Relaxed structures from a DFT study of Si on C's site at the C core of the basal 90° Shockley partial in SiC (P63mc)

They can include metastable forms and reference structures, such as a clean host or a free molecule. Learned potentials proposed many of the starting structures, and made any amorphous part.

The defect in the dipole's cell (C447Si449, charge -1, net moment 1 μB), relaxed in r2SCAN:
896
Lattice="19.5304 -20.1947 -1.4829 17.7455 20.1947 1.5496 0 0 12.3107" pbc="T T T"
Si 5.325 -2.259 -0.083
C 19.102 -17.969 -0.026
Si 20.896 -17.343 -0.028
C 15.69 -15.426 -0.006
C 20.982 -15.448 -0.007
Si 17.46 -14.803 -0.003
Si 22.772 -14.819 -0.001
C 17.499 -12.908 0.016
C 22.813 -12.914 0.023
Si 15.735 -12.28 0.018
Si 21.039 -12.282 0.022
Si 26.386 -12.302 0.046
C 10.429 -10.423 0.027
C 15.736 -10.399 0.035
C 21.051 -10.388 0.039
Si 13.963 -9.785 0.036
Si 19.271 -9.759 0.041
Si 24.618 -9.739 0.047
C 8.648 -7.963 0.009
Si 10.422 -7.373 0.043
C 31.813 -5.316 0.032
Si 6.923 -4.894 -0.008
Si 28.18 -4.562 0.04
C 6.984 -3.037 -0.033
C 33.738 -2.812 0.003
C 28.17 -2.593 0.014
Si 31.968 -2.146 -0.007
C 26.398 -10.387 0.05
C 13.942 -7.907 0.053
C 19.25 -7.863 0.058
C 24.615 -7.825 0.06
C 29.972 -7.82 0.052
Si 15.697 -7.263 0.06
Si 21.022 -7.227 0.062
Si 26.4 -7.167 0.062
C 10.416 -5.526 0.069
C 15.647 -5.379 0.083
C 20.968 -5.338 0.08
C 26.384 -5.251 0.073
Si 12.141 -4.828 0.083
Si 17.395 -4.729 0.085
Si 22.738 -4.688 0.085
C 12.087 -2.94 0.126
C 17.282 -2.837 0.107
C 22.618 -2.798 0.108
Si 15.491 -2.221 0.12
Si 20.795 -2.186 0.105
Si 26.217 -2.063 0.112
C 15.274 -0.335 0.15
C 20.569 -0.304 0.12
Si 18.771 0.321 0.116
Si 10.319 -2.427 0.152
C 25.813 -0.222 0.237
Si 13.457 0.278 0.202
Si 24.037 0.364 0.157
C 9.89 -0.59 0.429
C 8.298 -0.556 1.14
C 2.907 -0.316 1.431
C 29.64 -0.191 1.374
Si 4.718 0.302 1.396
C 4.922 2.197 1.446
Si 18.24 -17.333 1.515
C 23.65 -15.459 1.537
C 18.327 -15.44 1.533
Si 14.831 -14.781 1.536
Si 20.106 -14.809 1.536
Si 7.768 -7.368 1.546
C 7.781 -5.516 1.536
C 4.427 -2.88 1.461
C 31.002 -2.758 1.542
Si 7.884 -2.396 1.457
Si 2.704 -2.215 1.462
Si 34.668 -2.185 1.536
Si 29.21 -2.037 1.521
C 34.883 -0.292 1.507
Si 36.679 0.333 1.512
Si 31.414 0.383 1.464
C 31.589 2.274 1.515
Si 6.754 2.818 1.47
Si 33.357 2.879 1.524
Si 28.165 3.009 1.536
C 6.807 4.712 1.509
C 28.178 4.864 1.55
Si 29.947 5.443 1.548
Si 10.428 10.446 1.543
C 15.799 12.309 1.532
C 21.094 12.275 1.537
Si 17.582 12.93 1.53
Si 22.865 12.872 1.539
Si 12.241 12.979 1.53
C 22.897 14.744 1.518
C 17.643 14.823 1.51
Si 14.098 15.487 1.509
Si 19.433 15.45 1.506
C 19.553 17.348 1.476
Si 17.808 17.995 1.478
C 14.857 -12.897 1.554
C 20.15 -12.91 1.556
C 25.483 -12.926 1.58
Si 13.09 -12.279 1.556
Si 18.381 -12.283 1.558
Si 23.707 -12.283 1.568
C 13.088 -10.412 1.571
C 18.388 -10.394 1.576
C 23.723 -10.38 1.582
Si 11.313 -9.817 1.57
Si 16.613 -9.767 1.577
Si 21.94 -9.749 1.582
Si 27.291 -9.736 1.592
C 11.304 -7.955 1.581
C 16.589 -7.878 1.596
C 21.927 -7.847 1.598
C 27.296 -7.811 1.598
Si 13.055 -7.305 1.593
Si 18.352 -7.243 1.6
Si 23.707 -7.203 1.602
Si 29.079 -7.161 1.59
C 13.021 -5.43 1.618
C 18.296 -5.356 1.62
C 23.665 -5.307 1.618
C 29.093 -5.23 1.58
Si 9.541 -4.93 1.604
Si 14.754 -4.756 1.625
Si 20.055 -4.712 1.623
Si 30.924 -4.654 1.569
Si 25.446 -4.637 1.621
C 19.935 -2.821 1.643
C 25.348 -2.744 1.649
Si 18.131 -2.202 1.646
Si 23.486 -2.151 1.649
C 10.503 2.083 1.642
C 15.938 2.202 1.642
C 21.245 2.229 1.632
C 26.428 2.385 1.624
Si 12.301 2.768 1.641
Si 17.702 2.837 1.631
Si 22.988 2.871 1.63
C 12.233 4.673 1.599
C 17.613 4.726 1.605
C 22.919 4.758 1.603
Si 8.622 5.3 1.561
Si 14.019 5.332 1.599
Si 19.379 5.362 1.601
Si 24.665 5.422 1.592
C 8.634 7.229 1.554
C 13.99 7.24 1.576
C 19.337 7.256 1.58
C 24.641 7.295 1.578
C 29.954 7.315 1.565
Si 12.202 7.868 1.568
Si 17.558 7.878 1.576
Si 22.869 7.887 1.578
Si 28.179 7.912 1.567
C 12.205 9.781 1.55
C 17.549 9.769 1.557
C 22.854 9.76 1.563
Si 15.775 10.407 1.551
Si 21.086 10.389 1.556
Si 26.397 10.369 1.568
C 9.554 -3.096 1.666
C 14.654 -2.862 1.654
Si 12.87 -2.264 1.674
C 17.924 -0.317 1.659
C 23.202 -0.279 1.687
Si 16.118 0.308 1.676
Si 21.415 0.336 1.66
C 12.579 -0.38 1.752
Si 26.632 0.528 1.813
Si 10.7 0.179 1.873
Si 7.486 0.214 2.762
C 5.61 -0.357 2.887
Si 28.817 0.539 2.883
Si 20.891 -17.34 3.05
C 7.008 -2.984 3.006
Si 5.329 -2.256 2.984
C 32.246 -0.263 3.012
Si 2.055 0.324 2.973
Si 34.034 0.348 3.042
C 7.675 2.117 2.975
C 2.231 2.217 2.991
Si 4.041 2.838 2.987
Si 5.92 5.358 3.042
Si 22.064 15.415 3.049
Si 16.776 15.465 3.046
C 16.895 17.362 3.022
C 19.098 -17.968 3.052
C 15.69 -15.426 3.072
C 20.978 -15.446 3.071
Si 17.46 -14.803 3.075
Si 22.767 -14.816 3.077
C 17.499 -12.908 3.094
C 22.81 -12.912 3.101
Si 15.735 -12.28 3.096
Si 21.038 -12.281 3.1
Si 26.386 -12.298 3.122
C 10.429 -10.424 3.105
C 15.736 -10.399 3.113
C 21.05 -10.387 3.117
C 26.399 -10.384 3.128
Si 13.963 -9.785 3.113
Si 19.271 -9.759 3.118
Si 24.618 -9.738 3.125
C 8.65 -7.963 3.089
C 13.943 -7.905 3.13
C 19.25 -7.863 3.136
C 24.615 -7.824 3.138
C 29.972 -7.82 3.13
Si 10.421 -7.365 3.118
Si 15.697 -7.262 3.137
Si 21.022 -7.227 3.14
Si 26.4 -7.167 3.14
C 10.413 -5.514 3.142
C 31.813 -5.316 3.11
Si 6.934 -4.859 3.053
Si 28.18 -4.562 3.117
C 33.738 -2.812 3.08
C 28.171 -2.593 3.091
Si 31.968 -2.146 3.071
C 34.206 2.239 3.061
C 29.009 2.394 3.057
Si 9.54 2.696 3.136
Si 30.764 2.936 3.06
C 9.524 4.632 3.115
C 14.934 4.71 3.143
C 20.274 4.736 3.144
C 25.544 4.825 3.132
C 30.813 4.813 3.083
Si 11.318 5.3 3.129
Si 16.709 5.352 3.139
Si 22.031 5.377 3.139
Si 27.3 5.456 3.097
C 11.308 7.223 3.108
C 16.669 7.251 3.118
C 21.994 7.264 3.12
C 27.294 7.32 3.105
Si 9.529 7.874 3.093
Si 14.883 7.873 3.112
Si 20.219 7.879 3.116
Si 25.519 7.903 3.114
C 9.536 9.795 3.082
C 14.881 9.772 3.093
C 20.205 9.763 3.099
C 25.51 9.765 3.108
Si 13.104 10.419 3.087
Si 18.437 10.401 3.093
Si 23.737 10.376 3.1
C 23.737 12.25 3.083
C 13.126 12.33 3.072
C 18.455 12.297 3.073
Si 14.918 12.945 3.068
Si 20.231 12.914 3.071
C 14.975 14.84 3.05
C 20.285 14.803 3.05
C 15.646 -5.378 3.159
C 20.968 -5.338 3.158
C 26.384 -5.251 3.151
Si 12.141 -4.824 3.16
Si 17.394 -4.729 3.162
Si 22.739 -4.688 3.162
C 12.086 -2.938 3.204
C 17.279 -2.837 3.183
C 22.619 -2.798 3.185
Si 10.322 -2.412 3.231
Si 15.485 -2.221 3.193
Si 20.796 -2.186 3.182
Si 26.217 -2.063 3.19
C 15.258 -0.335 3.219
C 20.571 -0.304 3.197
Si 18.774 0.322 3.193
Si 24.037 0.364 3.235
C 13.244 2.17 3.19
C 18.604 2.215 3.173
C 23.862 2.257 3.173
Si 15.02 2.817 3.175
Si 20.358 2.849 3.168
Si 25.571 2.958 3.161
C 25.813 -0.222 3.315
Si 13.43 0.276 3.264
C 9.905 -0.576 3.518
C 8.32 -0.558 4.166
Si 4.747 0.298 4.45
C 4.433 -2.878 4.533
Si 7.892 -2.391 4.527
Si 2.709 -2.215 4.536
C 2.922 -0.317 4.497
C 29.64 -0.191 4.452
Si 31.414 0.383 4.542
C 4.929 2.192 4.512
Si 6.768 2.784 4.517
C 17.998 19.892 4.535
Si 18.24 -17.333 4.594
C 23.65 -15.459 4.609
C 18.327 -15.44 4.612
Si 14.831 -14.781 4.614
Si 20.106 -14.809 4.614
C 14.857 -12.897 4.632
C 20.15 -12.91 4.635
C 25.483 -12.926 4.65
Si 13.09 -12.279 4.634
Si 18.381 -12.283 4.636
Si 23.707 -12.283 4.644
C 13.088 -10.411 4.648
Si 11.313 -9.814 4.646
Si 7.768 -7.358 4.619
C 7.781 -5.5 4.604
Si 30.924 -4.654 4.647
C 31.002 -2.758 4.62
Si 34.667 -2.185 4.614
Si 29.21 -2.037 4.599
C 34.879 -0.292 4.585
Si 36.673 0.334 4.59
C 31.589 2.273 4.593
Si 33.357 2.879 4.602
Si 28.165 3.009 4.613
C 6.812 4.692 4.571
C 28.178 4.863 4.628
Si 8.622 5.296 4.636
Si 29.947 5.442 4.626
C 8.633 7.228 4.631
C 29.954 7.314 4.642
Si 12.203 7.868 4.645
Si 28.179 7.911 4.645
C 12.205 9.781 4.628
C 17.549 9.769 4.635
C 22.855 9.761 4.641
Si 10.429 10.446 4.621
Si 15.775 10.407 4.629
Si 21.088 10.392 4.634
Si 26.398 10.369 4.647
C 15.798 12.309 4.61
C 21.098 12.279 4.614
Si 17.582 12.93 4.608
Si 22.871 12.88 4.616
Si 12.241 12.979 4.608
C 17.642 14.822 4.588
C 22.907 14.758 4.595
Si 19.431 15.449 4.584
Si 14.098 15.487 4.586
C 19.549 17.347 4.556
Si 17.805 17.995 4.557
C 18.388 -10.394 4.654
C 23.723 -10.38 4.66
Si 16.613 -9.767 4.655
Si 21.94 -9.749 4.66
Si 27.291 -9.736 4.67
C 11.303 -7.951 4.657
C 16.589 -7.878 4.672
C 21.927 -7.847 4.676
C 27.296 -7.811 4.676
Si 13.055 -7.304 4.67
Si 18.352 -7.243 4.677
Si 23.706 -7.203 4.68
Si 29.079 -7.161 4.668
C 13.022 -5.429 4.694
C 18.296 -5.356 4.696
C 23.665 -5.307 4.696
C 29.093 -5.23 4.658
Si 9.543 -4.921 4.681
Si 14.755 -4.756 4.702
Si 20.056 -4.712 4.7
Si 25.446 -4.637 4.699
C 9.56 -3.089 4.744
C 14.656 -2.862 4.73
C 19.935 -2.821 4.719
C 25.348 -2.744 4.727
Si 18.131 -2.202 4.721
Si 23.486 -2.151 4.727
C 17.923 -0.317 4.731
Si 16.117 0.308 4.744
Si 21.415 0.336 4.738
C 10.51 2.086 4.718
C 15.939 2.202 4.717
C 21.245 2.229 4.71
C 26.428 2.385 4.702
Si 12.305 2.77 4.717
Si 17.702 2.837 4.708
Si 22.988 2.871 4.708
C 12.235 4.674 4.677
C 17.613 4.726 4.682
C 22.919 4.758 4.681
Si 14.02 5.333 4.676
Si 19.38 5.363 4.678
Si 24.665 5.422 4.67
C 13.99 7.24 4.654
C 19.337 7.256 4.658
C 24.641 7.295 4.655
Si 17.558 7.878 4.654
Si 22.869 7.887 4.656
Si 12.873 -2.264 4.751
C 12.586 -0.379 4.829
C 23.202 -0.279 4.765
Si 26.631 0.528 4.891
Si 10.713 0.184 4.955
Si 7.486 0.216 5.781
C 5.611 -0.357 5.957
Si 2.056 0.324 6.039
Si 28.817 0.539 5.961
C 7.678 2.119 6.037
C 19.102 -17.969 6.13
Si 20.896 -17.343 6.127
C 15.69 -15.426 6.15
C 20.982 -15.448 6.149
Si 6.935 -4.857 6.127
C 7.012 -2.983 6.079
Si 5.332 -2.256 6.059
Si 31.968 -2.146 6.149
C 32.246 -0.263 6.091
Si 34.034 0.347 6.121
C 2.233 2.217 6.064
C 34.206 2.239 6.14
C 29.008 2.394 6.135
Si 4.043 2.838 6.055
Si 30.764 2.936 6.138
Si 5.92 5.358 6.105
C 13.126 12.33 6.149
Si 14.918 12.945 6.146
Si 20.233 12.915 6.149
C 14.975 14.84 6.128
C 20.287 14.804 6.127
Si 22.068 15.419 6.124
Si 16.775 15.465 6.123
C 16.893 17.361 6.1
Si 17.46 -14.803 6.153
Si 22.772 -14.819 6.154
C 17.499 -12.908 6.172
C 22.813 -12.914 6.178
Si 15.735 -12.28 6.174
Si 21.039 -12.282 6.178
Si 26.386 -12.303 6.199
C 10.429 -10.424 6.181
C 15.736 -10.399 6.19
C 21.051 -10.388 6.195
C 26.398 -10.387 6.205
Si 13.963 -9.785 6.19
Si 19.271 -9.759 6.196
Si 24.618 -9.739 6.203
C 8.65 -7.961 6.162
C 13.943 -7.906 6.205
C 19.25 -7.863 6.213
C 24.615 -7.825 6.216
C 29.972 -7.82 6.207
Si 10.422 -7.363 6.194
Si 15.698 -7.263 6.214
Si 21.022 -7.227 6.218
Si 26.4 -7.167 6.218
C 10.414 -5.512 6.217
C 15.648 -5.379 6.235
C 20.968 -5.338 6.235
C 26.384 -5.251 6.229
C 31.813 -5.316 6.188
Si 12.143 -4.825 6.237
Si 17.396 -4.729 6.239
Si 22.738 -4.688 6.24
Si 28.18 -4.562 6.195
C 33.738 -2.812 6.159
C 28.17 -2.593 6.169
Si 9.546 2.695 6.209
Si 20.357 2.849 6.245
Si 25.571 2.958 6.239
C 9.525 4.631 6.192
C 14.936 4.711 6.22
C 20.274 4.736 6.221
C 25.544 4.825 6.21
C 30.813 4.813 6.161
Si 11.319 5.3 6.206
Si 16.71 5.353 6.216
Si 22.031 5.376 6.216
Si 27.3 5.456 6.175
C 11.309 7.224 6.186
C 16.67 7.252 6.195
C 21.994 7.264 6.197
C 27.294 7.32 6.182
Si 9.529 7.874 6.17
Si 14.884 7.874 6.19
Si 20.219 7.88 6.194
Si 25.519 7.903 6.191
C 9.536 9.795 6.16
C 14.881 9.773 6.17
C 20.206 9.764 6.176
C 25.51 9.765 6.185
Si 13.104 10.419 6.164
Si 18.437 10.401 6.17
Si 23.738 10.379 6.177
C 18.456 12.297 6.15
C 23.739 12.254 6.16
C 12.091 -2.939 6.281
C 17.284 -2.837 6.259
C 22.618 -2.798 6.263
Si 10.329 -2.407 6.308
Si 15.492 -2.221 6.268
Si 20.795 -2.186 6.26
Si 26.217 -2.063 6.267
C 15.275 -0.335 6.289
C 20.569 -0.304 6.274
Si 13.459 0.276 6.329
Si 18.771 0.321 6.269
Si 24.037 0.363 6.313
C 13.25 2.171 6.266
C 18.603 2.214 6.25
C 23.862 2.257 6.251
Si 15.023 2.819 6.252
C 25.813 -0.222 6.392
C 9.913 -0.566 6.59
C 8.325 -0.563 7.169
C 29.64 -0.191 7.53
Si 4.721 0.301 7.509
C 4.43 -2.879 7.606
Si 7.896 -2.387 7.604
Si 2.706 -2.214 7.609
C 2.907 -0.317 7.564
Si 31.414 0.383 7.62
C 4.927 2.196 7.582
Si 6.76 2.817 7.572
C 6.808 4.714 7.634
C 19.55 17.347 7.63
Si 17.806 17.995 7.632
C 17.998 19.892 7.607
Si 18.242 -17.333 7.671
C 23.654 -15.464 7.689
C 18.328 -15.441 7.689
Si 14.831 -14.781 7.692
Si 20.108 -14.81 7.692
C 14.857 -12.897 7.71
C 20.15 -12.911 7.712
C 25.485 -12.932 7.731
Si 13.09 -12.279 7.711
Si 18.381 -12.283 7.714
Si 23.709 -12.286 7.722
C 13.089 -10.412 7.725
C 18.388 -10.394 7.731
C 23.724 -10.382 7.737
Si 11.313 -9.816 7.722
Si 16.613 -9.767 7.733
Si 21.941 -9.75 7.738
Si 27.291 -9.737 7.748
C 11.305 -7.955 7.731
Si 7.77 -7.363 7.694
Si 13.057 -7.307 7.746
Si 29.079 -7.161 7.745
C 7.785 -5.509 7.675
C 29.093 -5.23 7.735
Si 30.924 -4.654 7.724
C 31.002 -2.758 7.698
Si 34.668 -2.185 7.692
Si 29.21 -2.037 7.677
C 34.883 -0.292 7.663
Si 36.679 0.333 7.667
C 31.589 2.274 7.671
Si 33.357 2.879 7.681
Si 28.164 3.009 7.691
C 28.178 4.863 7.705
Si 8.622 5.299 7.71
Si 24.665 5.422 7.748
Si 29.947 5.443 7.704
C 8.634 7.229 7.708
C 13.991 7.241 7.731
C 19.337 7.256 7.735
C 24.641 7.295 7.733
C 29.954 7.315 7.72
Si 12.203 7.868 7.722
Si 17.558 7.878 7.731
Si 22.869 7.887 7.733
Si 28.179 7.911 7.722
C 12.205 9.781 7.705
C 17.549 9.769 7.712
C 22.855 9.761 7.718
Si 10.429 10.446 7.698
Si 15.775 10.407 7.706
Si 21.088 10.392 7.712
Si 26.398 10.37 7.722
C 15.798 12.309 7.688
C 21.099 12.28 7.692
Si 17.582 12.93 7.685
Si 22.871 12.881 7.693
Si 12.241 12.979 7.686
C 17.642 14.822 7.665
C 22.908 14.759 7.671
Si 19.431 15.45 7.66
Si 14.098 15.487 7.664
C 16.589 -7.878 7.75
C 21.927 -7.848 7.754
C 27.296 -7.812 7.753
Si 18.352 -7.243 7.755
Si 23.707 -7.203 7.758
C 13.026 -5.434 7.768
C 18.296 -5.357 7.775
C 23.665 -5.308 7.774
Si 9.545 -4.921 7.758
Si 14.759 -4.758 7.778
Si 20.055 -4.713 7.778
Si 25.445 -4.637 7.776
C 9.566 -3.085 7.822
C 14.667 -2.866 7.805
C 19.935 -2.821 7.797
C 25.347 -2.744 7.804
Si 12.889 -2.269 7.824
Si 18.13 -2.203 7.799
Si 23.486 -2.151 7.805
C 17.922 -0.318 7.811
C 23.201 -0.279 7.842
Si 16.116 0.307 7.824
Si 21.413 0.336 7.816
C 10.521 2.083 7.792
C 15.937 2.201 7.796
C 21.245 2.228 7.788
C 26.428 2.385 7.779
Si 12.31 2.774 7.793
Si 17.701 2.836 7.786
Si 22.987 2.871 7.785
C 12.238 4.676 7.754
C 17.613 4.725 7.76
C 22.919 4.757 7.758
Si 14.022 5.334 7.753
Si 19.379 5.362 7.756
C 12.635 -0.381 7.882
Si 10.799 0.182 7.998
Si 26.631 0.528 7.968
Si 7.374 0.314 8.686
C 5.564 -0.357 9.012
Si 28.817 0.539 9.039
C 6.993 -3.021 9.137
Si 5.329 -2.261 9.13
Si 2.065 0.322 9.121
C 2.238 2.215 9.143
C 7.661 2.186 9.087
Si 4.05 2.832 9.135
C 19.103 -17.969 9.207
Si 20.898 -17.344 9.204
C 15.69 -15.426 9.227
C 20.983 -15.449 9.226
Si 17.461 -14.803 9.231
Si 22.773 -14.821 9.232
C 17.499 -12.908 9.249
C 8.649 -7.961 9.241
Si 6.925 -4.883 9.191
C 33.738 -2.812 9.236
C 28.17 -2.593 9.247
Si 31.968 -2.146 9.226
C 32.247 -0.263 9.168
Si 34.036 0.347 9.198
C 34.207 2.239 9.217
C 29.008 2.395 9.213
Si 30.763 2.936 9.216
C 30.813 4.813 9.239
Si 5.925 5.349 9.187
Si 9.529 7.874 9.248
C 9.536 9.795 9.237
C 14.881 9.773 9.248
Si 13.104 10.42 9.242
Si 18.437 10.401 9.248
C 13.126 12.33 9.227
C 18.455 12.297 9.227
C 23.739 12.252 9.237
Si 14.918 12.945 9.224
Si 20.232 12.914 9.226
C 14.976 14.84 9.206
C 20.286 14.804 9.204
Si 22.066 15.417 9.2
Si 16.776 15.465 9.201
C 16.896 17.362 9.178
C 22.813 -12.915 9.256
Si 15.735 -12.28 9.251
Si 21.04 -12.283 9.255
Si 26.387 -12.303 9.277
C 10.429 -10.423 9.259
C 15.736 -10.399 9.268
C 21.051 -10.388 9.272
C 26.399 -10.388 9.283
Si 13.963 -9.785 9.268
Si 19.271 -9.759 9.274
Si 24.618 -9.739 9.28
C 13.942 -7.906 9.285
C 19.25 -7.863 9.291
C 24.615 -7.825 9.293
C 29.972 -7.82 9.285
Si 10.423 -7.371 9.268
Si 15.697 -7.263 9.292
Si 21.022 -7.228 9.295
Si 26.4 -7.168 9.295
C 10.421 -5.524 9.288
C 15.647 -5.38 9.315
C 20.968 -5.338 9.313
C 26.384 -5.251 9.306
C 31.813 -5.316 9.266
Si 12.152 -4.834 9.313
Si 17.395 -4.73 9.318
Si 22.738 -4.688 9.318
Si 28.18 -4.562 9.273
C 17.283 -2.838 9.338
C 22.618 -2.798 9.341
Si 15.491 -2.224 9.349
Si 20.795 -2.186 9.338
Si 26.217 -2.063 9.345
Si 18.77 0.321 9.348
C 13.245 2.169 9.347
C 18.603 2.214 9.328
C 23.862 2.257 9.328
Si 9.543 2.7 9.275
Si 15.021 2.818 9.332
Si 20.357 2.848 9.323
Si 25.571 2.958 9.317
C 9.527 4.634 9.267
C 14.934 4.71 9.299
C 20.273 4.736 9.299
C 25.544 4.825 9.287
Si 11.32 5.302 9.283
Si 16.71 5.352 9.295
Si 22.031 5.376 9.294
Si 27.3 5.456 9.253
C 11.309 7.225 9.263
C 16.67 7.251 9.273
C 21.994 7.264 9.274
C 27.294 7.32 9.26
Si 14.884 7.874 9.267
Si 20.219 7.879 9.271
Si 25.519 7.903 9.268
C 20.205 9.763 9.253
C 25.51 9.766 9.262
Si 23.737 10.378 9.254
C 12.115 -2.957 9.355
Si 10.361 -2.425 9.381
C 15.271 -0.337 9.375
C 20.569 -0.304 9.352
Si 13.454 0.275 9.415
Si 24.036 0.363 9.39
C 25.813 -0.222 9.47
C 10.154 -0.576 9.584
Si 8.432 -0.475 10.34
C 29.641 -0.191 10.608
Si 4.749 0.297 10.607
Si 18.242 -17.333 10.748
C 4.438 -2.876 10.69
Si 7.851 -2.57 10.722
Si 2.712 -2.214 10.691
C 2.925 -0.318 10.651
C 34.883 -0.292 10.74
Si 36.68 0.333 10.745
Si 31.415 0.383 10.697
C 4.934 2.188 10.668
C 31.589 2.274 10.749
Si 6.766 2.789 10.674
C 6.814 4.695 10.726
C 22.899 14.748 10.748
C 17.643 14.823 10.743
Si 14.098 15.487 10.742
Si 19.433 15.45 10.738
C 19.554 17.348 10.709
Si 17.809 17.995 10.711
C 18.004 19.891 10.687
C 23.654 -15.464 10.767
C 18.328 -15.441 10.766
Si 14.831 -14.781 10.769
Si 20.108 -14.81 10.769
C 14.857 -12.897 10.787
C 20.15 -12.911 10.79
C 25.485 -12.932 10.809
Si 13.09 -12.279 10.789
Si 18.381 -12.283 10.791
Si 23.709 -12.286 10.8
C 13.088 -10.411 10.804
C 18.388 -10.394 10.809
C 23.724 -10.382 10.815
Si 11.313 -9.816 10.801
Si 16.613 -9.767 10.811
Si 21.941 -9.75 10.815
Si 27.291 -9.737 10.825
C 11.303 -7.954 10.812
C 16.588 -7.878 10.829
C 21.927 -7.848 10.831
C 27.296 -7.812 10.831
Si 7.766 -7.364 10.774
Si 13.055 -7.307 10.827
Si 18.352 -7.243 10.833
Si 23.707 -7.203 10.835
Si 29.079 -7.161 10.823
C 7.779 -5.505 10.76
C 29.093 -5.23 10.813
Si 9.559 -4.952 10.834
Si 30.924 -4.654 10.802
C 31.002 -2.758 10.776
Si 34.669 -2.185 10.769
Si 29.21 -2.037 10.754
Si 33.358 2.879 10.758
Si 28.164 3.009 10.769
C 12.236 4.676 10.833
C 17.613 4.725 10.838
C 22.919 4.758 10.836
C 28.178 4.864 10.783
Si 8.624 5.295 10.79
Si 14.021 5.334 10.832
Si 19.379 5.362 10.834
Si 24.665 5.422 10.825
Si 29.947 5.443 10.781
C 8.634 7.227 10.786
C 13.99 7.241 10.809
C 19.337 7.255 10.813
C 24.641 7.295 10.81
C 29.954 7.315 10.798
Si 12.203 7.868 10.801
Si 17.558 7.878 10.809
Si 22.869 7.887 10.81
Si 28.179 7.912 10.8
C 12.205 9.781 10.783
C 17.549 9.769 10.79
C 22.854 9.76 10.795
Si 10.428 10.446 10.776
Si 15.775 10.407 10.784
Si 21.087 10.39 10.789
Si 26.397 10.37 10.8
C 15.799 12.309 10.765
C 21.095 12.276 10.769
Si 17.583 12.93 10.763
Si 22.867 12.874 10.771
Si 12.241 12.979 10.764
C 13.024 -5.434 10.853
C 18.296 -5.357 10.853
C 23.665 -5.308 10.851
Si 14.757 -4.758 10.859
Si 20.055 -4.713 10.856
Si 25.445 -4.637 10.854
C 9.586 -3.129 10.89
C 14.664 -2.866 10.889
C 19.935 -2.821 10.875
C 25.347 -2.744 10.882
Si 12.885 -2.271 10.909
Si 18.13 -2.203 10.879
Si 23.486 -2.151 10.883
C 17.922 -0.318 10.891
C 23.201 -0.279 10.92
Si 16.115 0.307 10.907
Si 21.413 0.336 10.893
C 10.505 2.088 10.877
C 15.937 2.201 10.875
C 21.245 2.228 10.866
C 26.428 2.385 10.857
Si 12.306 2.776 10.874
Si 17.701 2.836 10.864
Si 22.987 2.871 10.863
C 12.637 -0.382 11.003
Si 26.632 0.528 11.045
Si 10.796 0.198 11.098
Si 7.368 0.313 12.148
Si 28.817 0.539 12.116
C 5.561 -0.351 12.155
C 32.247 -0.263 12.246
Si 2.065 0.322 12.201
C 2.238 2.215 12.222
Si 4.049 2.833 12.217
Si 34.036 0.347 12.276
C 7.644 2.183 12.255
C 34.207 2.239 12.294
C 29.008 2.395 12.29
Si 30.763 2.936 12.293
C 9.524 4.634 12.349
C 30.813 4.813 12.316
Si 5.925 5.349 12.27
Si 27.3 5.456 12.33
C 11.309 7.224 12.341
C 27.294 7.32 12.338
Si 9.529 7.873 12.326
Si 14.884 7.873 12.345
Si 20.219 7.878 12.349
Si 25.519 7.903 12.346
C 9.536 9.795 12.315
C 14.881 9.772 12.326
C 20.205 9.762 12.331
C 25.51 9.765 12.34
Si 13.104 10.419 12.32
Si 18.437 10.401 12.325
Si 23.737 10.376 12.332
C 23.737 12.25 12.315
C 13.126 12.33 12.305
C 18.455 12.297 12.305
Si 14.918 12.945 12.301
Si 20.232 12.914 12.304
C 14.976 14.84 12.284
C 20.287 14.805 12.282
Si 22.069 15.415 12.28
Si 16.777 15.465 12.279
C 16.896 17.362 12.255
C 13.246 2.171 12.427
C 18.603 2.214 12.406
C 23.862 2.257 12.406
Si 9.533 2.7 12.377
Si 15.021 2.819 12.41
Si 20.357 2.849 12.401
Si 25.571 2.958 12.394
C 14.934 4.711 12.376
C 20.274 4.736 12.377
C 25.544 4.825 12.365
Si 11.317 5.301 12.363
Si 16.71 5.353 12.372
Si 22.031 5.376 12.372
C 16.67 7.251 12.351
C 21.994 7.263 12.352
C 18.004 19.891 13.765
